Calculated properties

r2SCAN predicts that Co2NiPt9 (P4/mmm) has a dNN(Co–Pt) of 2.72 angstrom, a dNN(Ni–Pt) of 2.73 angstrom and a nearest-neighbour Pt–Pt distance of 2.73 angstrom.